Computed values

PET-OMat-S (machine-learned potential) run on ordered NbPtGe0.5Si0.5 [Pmc2_1] finished: bulk modulus = 204 GPa
DFT (r2SCAN) run on Ni3MnHf2 [R-3m], ↑↑↓↓ spin order (remark: doubtful) finished: energy relative to the parallel start = 139.5 meV per Mn atom